Computed values

GaPdIr2Sc4 (R-3m, No. 166)
functional: r2SCAN
enthalpy of formation: -0.94 eV atom⁻¹